Calculated properties

Q: What does LDA give for the Co-Ag-Cu compound Co₄AgCu₃ [I4/mmm] (uniaxially strained by +0.8% along [001])?
A: The net magnetic moment μ is 0.89 μB per atom.

Task: estimate the LDA result for MnCoAsBr [P3m1] (pressurized to 4 GPa).
Answer: net magnetic moment μ 0.70 μB per atom

Q: What does PBE give for Lu2Ni21B6 [Fm-3m]?
A: The net magnetic moment μ is 0.00 μB per atom.

Q: What does PW91 give for Co2NiCu [I4/mmm]?
A: The net magnetic moment μ is 0.95 μB per atom.

Q: What does WC give for Fe [Im-3m] (-0.8% biaxial strain in the (001) plane)?
A: The net magnetic moment μ is 2.01 μB per atom.
As measured, unstrained Fe (Im-3m) has a saturation moment per atom of 2.22 μB (bulk).

Q: What does PBE+U give for cesium rubidium iron oxide (Cs₃RbFeO₃) [P1̄]?
A: The net magnetic moment μ is 0.50 μB per atom.

Task: estimate the vdW-DF result for L10 CoPd (+1% equibiaxial strain in (001)).
Answer: net magnetic moment μ 1.09 μB per atom
As measured, unstrained CoPd (Fm-3m) has a saturation moment per atom of 1.16 μB (extrapolated to 0 K and infinite field, magnetic induction).

Q: What does AM05 give for an isolated sheet of MnCrS₂Br₂?
A: The net magnetic moment μ is 1.15 μB per atom.